compound  space group  case  method  result
MgGa₂Te₃Se  P1, no. 1  -  DFT-PBEsol  static dielectric constant ε0 11.6
Sc₂InAlN₄  P4mm, no. 99  -  DFT-PBEsol  V/N 10.9 Å³ per atom
AgSnGaF₆  P312, no. 149  at 15 GPa  DFT-r2SCAN  lowest optical-branch frequency at the BZ center (negative for an imaginary mode) -143.1 1/cm; mean clamped-ion dielectric constant 3.372; directionally averaged long-wavelength refractive index 1.836
BaCaZnCd  F-43m, no. 216  -  DFT-HSE06  calculated band-gap energy 0.00 eV